Calculated properties

GGA-PBEsol gives Ni1 Pd2 Si4 Ti1 (Pm) a theoretical band gap of 0.00 eV.

r²SCAN gives an isolated sheet of In1 Te1 (two layers, parallel, Te over a hollow) a theoretical band gap of 1.41 eV.

HSE06@PBE gives ordered Sn0.5Si0.5O2 (I-4) a theoretical band gap of 4.92 eV.

GGA-PBE gives NaLaTi2O6 (P4/mmm) a theoretical band gap of 2.02 eV.